Computed values

* (110)-oriented CoAg2Cu surface (space group P4mm), 7.7 Å thick layer: PBE electronic density of states near the Fermi level (within about 0.2 eV) 0.704 states/eV per atom, electron spin polarization in an energy window around EF -62.09 %, largest local magnetic moment (spin contribution) 1.733 μB
* (010)-oriented WTa2 surface (space group Fmmm), 11.5 Å thick layer: PBE electronic density of states near the Fermi level (within about 0.2 eV) 0.988 states/eV per atom
* (101)-oriented Ni2B surface (space group I4/mcm), 4.8 Å thick layer: PBE+rVV10L (remark: doubtful) electronic density of states near the Fermi level (within about 0.2 eV) 0.520 states/eV per atom
* 1T-CrTe2, 2D form, 4L: rev-vdW-DF2 electronic density of states near the Fermi level (within about 0.2 eV) 0.551 states/eV per atom, electron spin polarization in an energy window around EF 51.40 %, largest local magnetic moment (spin contribution) 2.698 μB
* HfSTe (space group P3m1), 2D form, 5L: LDA+SOC electronic density of states near the Fermi level (within about 0.2 eV) 0.245 states/eV per atom
* TiNbGe4 (space group Amm2): PBE electronic density of states near the Fermi level (within about 0.2 eV) 0.566 states/eV per atom
* (11-20)-oriented HfWN2 surface (space group P-6m2), 4.4 Å thick layer: PBEsol electronic density of states near the Fermi level (within about 0.2 eV) 0.777 states/eV per atom
* CsFe2As2 (space group I4/mmm): r2SCAN electronic density of states near the Fermi level (within about 0.2 eV) 0.538 states/eV per atom, electron spin polarization in an energy window around EF -8.67 %, largest local magnetic moment (spin contribution) 1.496 μB
* (100)-oriented YNi2B2C surface (space group I4/mmm), 3.5 Å thick layer: r2SCAN electronic density of states near the Fermi level (within about 0.2 eV) 0.471 states/eV per atom
* rutile VO2 (space group P42/mnm): PBEsol electronic density of states near the Fermi level (within about 0.2 eV) 0.506 states/eV per atom, electron spin polarization in an energy window around EF 82.94 %, largest local magnetic moment (spin contribution) 1.016 μB
* Al3N2As (space group Imm2): PBEsol electronic density of states near the Fermi level (within about 0.2 eV) 0.149 states/eV per atom
* (010)-oriented RhSi surface (space group P21/c), 4.6 Å thick layer: PBEsol electronic density of states near the Fermi level (within about 0.2 eV) 0.420 states/eV per atom
* Ta3CN2 (space group Amm2), (010) surface, 9.0 Å film: PBEsol electronic density of states near the Fermi level (within about 0.2 eV) 0.496 states/eV per atom
* WGeSi, (100)-oriented film, about 8 Å thick, with palladium in place of the outermost germanium: PBE electronic density of states near the Fermi level (within about 0.2 eV) 0.722 states/eV per atom
* (010)-oriented Zr3CN2 surface (space group Immm), 9.3 Å thick layer: PBEsol electronic density of states near the Fermi level (within about 0.2 eV) 0.243 states/eV per atom
* (100)-oriented VWSi4 surface (space group Cmmm), 11.2 Å thick layer: PBEsol electronic density of states near the Fermi level (within about 0.2 eV) 0.667 states/eV per atom